## CoNiGe2(010) surface (No. 26), film thickness 6.0 Å
DFT (PBE) results
average nearest-neighbor distance ⟨dNN⟩: 2.310 Å
slab thickness between the outermost nuclei: 4.502 Å
shortest interatomic contact: 2.291 Å

## Ga2NAs(11-20) surface (No. 156), film thickness 3.6 Å
DFT (PBEsol) results
average nearest-neighbor distance ⟨dNN⟩: 1.982 Å
slab thickness between the outermost nuclei: 2.901 Å
shortest interatomic contact: 1.842 Å

## AuCuAl4(110) surface (No. 67), film thickness 6.6 Å
DFT (PBEsol) results
average nearest-neighbor distance ⟨dNN⟩: 2.521 Å
slab thickness between the outermost nuclei: 5.199 Å
shortest interatomic contact: 2.441 Å

## fluorite-type platinum dialuminide(110) surface (No. 225), film thickness 10.5 Å
DFT (PBE) results
average nearest-neighbor distance ⟨dNN⟩: 2.532 Å
slab thickness between the outermost nuclei: 8.254 Å
shortest interatomic contact: 2.515 Å

## CuBiS2 (Pnma), (100) surface, 15.4 Å film
DFT (PBEsol) results
average nearest-neighbor distance ⟨dNN⟩: 2.358 Å
slab thickness between the outermost nuclei: 14.04 Å
shortest interatomic contact: 2.219 Å

## 1T-PtSe2 (P-3m1), sheet, 2 layers
PBE+D3(BJ) results
average nearest-neighbor distance ⟨dNN⟩: 2.518 Å
geometric thickness (center to center of the outermost atoms): 7.602 Å
average spacing between adjacent layers: 4.978 Å

## In2PAs(11-20) surface (No. 166), film thickness 3.9 Å
DFT (PBEsol) results
average nearest-neighbor distance ⟨dNN⟩: 2.556 Å
slab thickness between the outermost nuclei: 2.465 Å
shortest interatomic contact: 2.534 Å

## TaSSe (No. 186), sheet, N = 4 layers
PBE+D3(BJ) results
average nearest-neighbor distance ⟨dNN⟩: 2.510 Å
geometric thickness (center to center of the outermost atoms): 21.38 Å
average spacing between adjacent layers: 6.041 Å

## tetragonal molybdenum disilicide(001) surface, film thickness 15.6 Å
DFT (PBEsol) results
average nearest-neighbor distance ⟨dNN⟩: 2.559 Å
slab thickness between the outermost nuclei: 14.14 Å
shortest interatomic contact: 2.503 Å

## beta-NbNO(010) surface, film thickness 7.5 Å
DFT (PBEsol) results
average nearest-neighbor distance ⟨dNN⟩: 1.950 Å
slab thickness between the outermost nuclei: 6.477 Å
shortest interatomic contact: 1.875 Å

## chalcopyrite AGS(110) surface, film thickness 8.2 Å
DFT (r2SCAN) results
average nearest-neighbor distance ⟨dNN⟩: 2.297 Å
slab thickness between the outermost nuclei: 7.158 Å
shortest interatomic contact: 2.162 Å

## CaSr3(111) surface (No. 221), film thickness 13.6 Å
DFT (PBE) results
average nearest-neighbor distance ⟨dNN⟩: 4.061 Å
slab thickness between the outermost nuclei: 10.10 Å
shortest interatomic contact: 4.030 Å